crystal & space group & theory & heat of formation [eV/atom] \\
\hline
orthorhombic Ti3HfC2N2 & Pmmm, no. 47 & PET-MAD-S 1.6 (machine-learned potential) & -1.54 \\